DFT results

InGaPSb (space group Pm); PBEsol; energy of mixing from In2PSb and Ga2PSb in the R3m structure 17.90 meV/atom